Computed values

The reaction PH3 → PH2* + H* (with the H going to the surface's O, opening one of the surface's Si-O bonds) on methylated amorphous SiO$_2$ with 2.8 × 10¹⁴ Si-CH$_3$/cm² and 1.4 × 10¹⁴ OH/cm² (SiOCH model) (cell footprint 1.45 nm², gas pressure set to 10 Pa) was studied in transition-state theory on ωB97M-V//r2SCAN+rVV10 (remark: r2SCAN+rVV10 missed its lab check on sticking probabilities; a lower path may exist; one patch of a glass that a learned potential made; the slab may have a lower form; with estimated vibrations), where its log10 of the first-order rate constant for reaction of the adsorbed species, in s⁻¹, at 250 °C equals -17.1. The reaction [C6H5S]* + MoCl5 → Cl* + [C6H5S]MoCl4 at a full inhibitor layer of benzenethiol (bound by PhSH + NH2* → C6H5S* + NH3; 3.4 per nm²), less one molecule per cell, on amorphous Si3N4 with 4.3 NH2 and 4.3 NH per nm² (1.16 nm² cell, gas at 10 Pa) was studied in transition-state theory on rev-vdW-DF2//r2SCAN+rVV10 (remark: not checked against measurements; from a constrained structure, not a true saddle; its edge-sharing tetrahedra may be unusually reactive; one patch of a glass that a learned potential made; the slab has a lower form; with estimated vibrations), where its log10 of the first-order rate constant for reaction of the adsorbed species, in s⁻¹, at 400 °C equals -3.0. Within transition-state theory on HSE06-D3(BJ)//r2SCAN+rVV10, the reaction O-H* + Hf(NMe2)4 → O-Hf(NMe2)3* + HNMe2 (Hf(NMe2)4 = tetrakis(dimethylamido)hafnium) at a full inhibitor layer of methoxytrimethylsilane (bound by SiMe3(OMe) + H* → SiC3H9* + CH4O; 2.5 per nm²), less one molecule per cell, on a-HfO$_2$ with a surface OH coverage of 6.7 per nm² (cell footprint 1.19 nm², gas pressure set to 10 Pa) (remark: not checked against measurements; from a constrained structure, not a true saddle; one patch of a glass that a learned potential made; with estimated vibrations) is found to have a log10 of the first-order rate constant for reaction of the adsorbed species, in s⁻¹, at 250 °C of 10.2, a log10 k$_r$ (reverse reaction, k$_r$ in s⁻¹) at 250 °C of 11.5 and a lg of the reactive collision probability at the surface at 250 °C of 0.0.